Simulation summary

rev-vdW-DF2 gives a bilayer of α-In2Se3 (fourfold side up) on α-In2Se3 (fourfold side down) in AbBcA AcBbA stacking (at -2% biaxial strain, sites lettered from the bottom, anions in capitals) (remark: not checked against measurements; a layer's own planes slip at some shifts, so it may keep its form only by symmetry; sensitive to the choice of valence shells) an energy referenced to the AbBcA BaCcB stacking order of 98.12 meV per unit cell and a vertical separation between the closest atomic planes of neighboring layers of 3.781 Å.